First-principles data

According to r2SCAN ΔSCF on r2SCAN+rVV10 geometries, a surface W atom (bonded to 10 W, and to F of the adsorbate; 1.2 Å below the adsorbate-free surface's top heavy atom) beside reacted MoF6 (split into F5Mo (on O and W) and F (on W)) on W(110)-(2×1) with 0.5 ML of O in threefold hollow sites (surface coverage 0.88 nm⁻²) (remark: its lab check passed, but had no case like this; other products may be lower) has a W 4f7/2 core-level binding energy relative to E_F (calibrated against one experimental peak) of 31.30 eV, a XPS chemical shift of W 4f7/2 from the substrate component of -0.09 eV, an initial-state W 4f7/2 chemical shift referenced to the substrate signal of 0.11 eV and a final-state (screening) contribution to the W 4f7/2 binding energy shift from the substrate line of -0.20 eV.